{"formula": "interstitial O near the interface of amorphous Al2O3 on bixbyite In2O3(001)", "case": "0.0 Å into the amorphous Al2O3 from interface 2, bonded to 2 Al + 1 O at charge +2, bonded to 4 In at charge -2", "xc": "TASK", "remark": "one site in one model; shallow levels aren't counted; the defect moves or rebonds away from this site", "energetically favoured defect charge with the Fermi level at the VB edge of bixbyite-type In2O3 [e]": 2, "lowest-energy charge state when the Fermi level lies at the conduction band edge of bixbyite In2O3 [e]": -2}